Simulation summary

Task: estimate the a search for hops corrected in HSE06 (with a learned potential, which alone relaxed some or all structures) result for KYMnO4 in Pbcm (ion: K, by: vacancy, directions: 1).
Answer: V_K hopping barrier E_mig for the easiest percolating pathway at the HSE06 level 0.94 eV